DFT results

r²SCAN with spin–orbit coupling gives MnO6Pd3 [Cmmm] a magneto-crystalline anisotropy energy density K_MCA of 0.18 MJ/m³ and a magnetic anisotropy energy (MAE) of 0.13 meV per magnetic atom.
r²SCAN gives CaGa4Ni [Cmcm] a Ca-3d N(EF) per eV per Ca atom of 0.26, a Ni-3d N(EF) per eV per Ni atom of 0.34, a Ga-4s N(EF) per eV per Ga atom of 0.057 and a Ga-4p N(EF) per eV per Ga atom of 0.24.
r²SCAN shifted to the HSE06 gap predicts that Ni3PdSe6Tl2 [P-3m1] has a zero-frequency electronic refractive index of 4.69, an optical permittivity ε_opt of 22.0, a refractive index at 589 nm of 3.40, a long-wavelength Δn of 0.451, a birefringence (λ = 589 nm) of 0.535 and a lowest photon energy with direct absorption coefficient α_dir ≥ 1 μm⁻¹ of 0.75 eV.
r²SCAN gives MgPRh [Pnma] an average Bader volume of Mg of 5.5 Å³, an average Bader volume of Rh of 19.4 Å³ and an average Bader volume of P of 19.3 Å³.
r²SCAN+U gives NiO6PoZn2 [C2/c] a nearest-neighbour Zn–O distance of 1.94 angstrom, a nearest-neighbour Po–O distance of 2.03 angstrom and a nearest-neighbour Ni–O distance of 2.05 angstrom.
r²SCAN+rVV10 shifted to the HSE06 gap predicts that Co(BC4N4)2·2H2O [C2] has a lowest photon energy with direct absorption coefficient α_dir ≥ 1 μm⁻¹ of 6.04 eV, a calculated blueshift of the absorption onset from the bandgap of 1.49 eV, a lowest photon energy with direct absorption coefficient α_dir ≥ 10 μm⁻¹ of 6.83 eV, an α_dir(589 nm) of 0.00 per μm and an ideal solar cell efficiency for a 0.5 μm thick absorber with direct absorption only of 0.0 %.
r²SCAN+U gives CaCrMg14O16 [Pmmm] a Cr 3d orbital occupancy per atom of 4.5, a Cr 3d-band center vs. VBM (occupied states) of -3.03 eV, an O 2p orbital occupancy per atom of 5.5 and an O 2p-band center vs. VBM (occupied states) of -5.98 eV.
r²SCAN gives AlGa2La2 [C2/m] a magnetic moment of 0.00 μ_B/atom.
r²SCAN predicts that Al3Nb2Zn3 [Pmmm] has a formation enthalpy of -0.34 eV per atom.
r²SCAN predicts that GaIn3Y4 [P4/mmm] has an average Bader volume of Y of 18.3 Å³, an average Bader volume of In of 33.8 Å³ and an average Bader volume of Ga of 29.5 Å³.
r²SCAN gives GaSr2Zn3 [Fmmm] a Sr-4d N(EF) per eV per Sr atom of 0.78, a Zn-3d N(EF) per eV per Zn atom of 0.009, a Ga-4s N(EF) per eV per Ga atom of 0.028 and a Ga-4p N(EF) per eV per Ga atom of 0.90.
r²SCAN predicts that Nb2RhV [P42/mmc] has an absorption cross section per particle volume (C_abs/V) for a small sphere immersed in water, 400 to 700 nm of 9.9 μm²/μm³ and an absorption cross section per particle volume (C_abs/V) for a small sphere immersed in water, 700 to 1350 nm of 2.6 μm²/μm³.